Calculated properties

1. amorphous SiO2 with 4.1 OH per nm², reaction O-[C3H9Si]* + InMe3 → O-InMe2* + [C3H9Si]Me (InMe3 = trimethylindium) at a full inhibitor layer of (dimethylamino)trimethylsilane (bound by SiMe3(NMe2) + H* → SiC3H9* + C2H7N; 2.8 per nm²), 1.45 nm² cell: r2SCAN+rVV10 (remark: not checked against measurements; one patch of a glass that a learned potential made; the slab has a lower form) transition-state energy (relative to the separated reactants) 1.55 eV, activation barrier (from the adsorbed state) 2.16 eV, reaction energy (from the separated reactants to the adsorbed products) -0.31 eV, reaction energy (from the separated reactants to the separated products) -0.16 eV
2. unmodified anatase TiO₂(101), reaction Ti* + 2 Al(CH3)3(g) → [2 Al in Ti's place, with 2 CH3 adsorbed]* + Ti(CH3)4(g) at a top Ti atom (originally bonded to 5 O), 1.55 nm² cell: r2SCAN+rVV10 (remark: not checked against measurements; a state may be metastable) reaction energy of the conversion -1.47 eV
3. the gas-phase dissociative ionization e⁻ + Al(C5Me5) → Al + C5Me5⁺ + 2 e⁻: r2SCAN-D4//ωB97X-D3(BJ) (remark: not checked against measurements) thermochemical threshold energy at 0 K 10.26 eV
4. free pair of neutral argon and selenium atoms, lowest electronic state found, relative to the separate atoms: scalar-relativistic PBE0 (remark: not checked against measurements) interaction energy (1.8 Å apart) 4.126 eV, interaction energy (2 Å apart) 2.147 eV, interaction energy (2.2 Å apart) 1.443 eV, interaction energy (2.4 Å apart) 1.022 eV, interaction energy (2.6 Å apart) 0.512 eV, interaction energy (2.8 Å apart) 0.249 eV
5. Sc-doped layered hexagonal GaN (8.33% of cation sites, layers held flat), clamped to the wurtzite phase's (0001) plane at -1% biaxial strain, one quasi-random Ga44Sc4N48 cell: PBEsol (remark: not checked against measurements) energy relative to the wurtzite film 541.5 meV per formula unit
6. dissociative electron attachment to gas-phase Cr(CO)₃ producing Cr(CO)₂⁻ and CO: r2SCAN-D4//ωB97X-D3(BJ) (remark: not checked against measurements; a ground state's spin is unsure) thermochemical threshold energy at 0 K 0.65 eV
7. HfO₄Si (I4₁/amd), substitutional indium on the silicon site: r2SCAN unpaired electrons (charge +3) 0.0, unpaired electrons (charge +2) 1, unpaired electrons (charge +1) 0.0, unpaired electrons (charge 0) 1, unpaired electrons (charge -1) 0.0, unpaired electrons (charge -3) 0.0
8. heavily doped Ge (Fd-3m) with Sn substituting for 0.463% of the host atoms (2.0×10²⁰ cm⁻³), periodic array of neutral dopants, at the undoped r2SCAN lattice, no spin-orbit coupling, conduction band edge taken at L: LAK on r2SCAN geometries (remark: not checked against measurements) dopant scattering potential for electrons (rms matrix element times cell volume, between states 1.11 Å⁻¹ apart and 0.03 eV from the band edge) 35 eV Å³
9. low-density amorphous InGaZnO₄ (5.24 g/cm³), Zn atom (bonded to 4 O at 1.90 to 2.10 Å), defect-free, quenched sample 6: r2SCAN with semicore states (remark: such values missed their lab check; a learned potential made the glass) quadrupole coupling C_Q of ⁶⁷Zn 24.0 MHz
10. H interstitial in amorphous Ga-Zn-O (Ga:Zn = 1:2), 156-atom sample no. 1: DD-PBE0 + transition-state theory with r2SCAN prefactors (remark: a learned potential made the glass; the activation energy is too high, to judge by measurements) activation energy of the defect's diffusivity (charge +1, 100 to 400 °C) 1.19 eV, log10 of the diffusivity's Arrhenius prefactor in cm²/s (charge +1, 100 to 400 °C) -2.1
11. the aqueous conversion of [Fe(C2H7NO)(H2O)4]²⁺ (octahedral, quintet, ligand bound by 1 alcohol OH and 1 amine N, protonated at coordinated alcohol O) to [Fe(C2H7NO)(H2O)5]²⁺ (octahedral, quintet, ligand bound by 1 amine N, protonated at alcohol O), balanced by liquid water; ligand, in any protonation state: ethanolamine: ωB97M-V/SMD//B3LYP-D4 with no outer waters (remark: not checked against measurements) standard Gibbs energy change at 25 °C 14.6 kJ/mol
12. SeZn (F4̄3m), shear displacement of 1/2[11̄0] across the (111) slip plane, in the shuffle set, with 10×10²⁰ free holes per cm³: r2SCAN (remark: not checked against measurements) unstable stacking fault energy (relaxed only along the normal) 821 mJ/m², fraction of the slip at the energy's maximum (relaxed only along the normal) 0.5, greatest restoring stress (relaxed only along the normal) 6.97 GPa
13. AlClI₂ on Al/Co-terminated CoAl(110): rev-vdW-DF2 (remark: this method missed its lab check on binding energies; an adsorbate has partly split; some starts fell apart, so it may be short-lived) harmonic free energy of adsorption at 10 Pa (200 °C) -2.14 eV, harmonic free energy of adsorption at 10 Pa (300 °C) -1.87 eV, harmonic free energy of adsorption at 10 Pa (400 °C) -1.59 eV
14. Ce-doped polar orthorhombic ZrO₂ (Pca2₁) with Ce on 6.25% of cation sites, clamped to the polar phase's (111) plane at -1% biaxial strain, in its own lowest orientation, one quasi-random Zr30Ce2O64 cell: PBEsol (remark: not checked against measurements) shortest edge of the pseudocubic cell 5.063 Å, middle edge of the pseudocubic cell 5.088 Å, longest edge of the pseudocubic cell 5.246 Å
15. gaseous Ta(NtBu)H, name: (tert-butylimido)hydridotantalum: ωB97M-V//ωB97X-D3(BJ) (remark: a ground state's spin is unsure; spin-contaminated; lacks the spin-orbit correction) change in the cation's energy on relaxing from the neutral's geometry -0.13 eV, change in the anion's energy on relaxing from the neutral's geometry -0.08 eV
16. the gas-phase dissociative electron attachment e⁻ + ZrCp(OH)2 → ZrCp(OH) + OH⁻: PBE0-D3(BJ)//ωB97X-D3(BJ) (remark: not checked against measurements) thermochemical threshold energy at 0 K 3.70 eV